Computed values

HSE06 predicts that CdAg₂GeTeSe₃ (Cm) (remark: doubtful: it includes the strain energy of another functional's geometry) has an E_mix (ref. Ag₂CdGeTe₄ and Ag₂CdGeSe₄, both I4̄2m) of 6.234 meV per atom.